Compound & Space group & System & Theory & Density of states within about 0.4 eV of the Fermi level [states/eV per atom] \\
\hline
WTi$_{3}$C$_{4}$ & R$\bar{3}$m & boron replacing carbon ($\mathrm{B_{C}}$) (next to 3 Ti and 3 W), 1 in every 16 substituted & DFT (PBE) & 0.268 \\